## Ag2 Cl8 Cs1 Mo1 (space group P-1)
r2SCAN+U+rVV10 results
magnetisation μ0M: 0.037 T
spin polarisation P(EF): 89 %

## Eu2 O5 U1 (space group C2/c)
DFT (r2SCAN) results
magnetisation μ0M: 1.31 T
spin polarisation P(EF): 100 %

## Na2CrF4 (space group P21/c)
r2SCAN+U results
magnetisation μ0M: 0.53 T

## C₁₀H₁₂CdCl₂CuN₄O₇ (space group P-1)
r2SCAN+rVV10 results
magnetisation μ0M: 0.029 T